First-principles data

orthorhombic Ir4Mo5Pt2W in Pmm2, neutral Pt-on-Mo antisite defect (site 3 of 5), 48-atom cell, chemical potentials of the pure elements by r2SCAN+SOC (remark: doubtful: it includes the strain energy of another functional's geometry) => formation energy 0.2 eV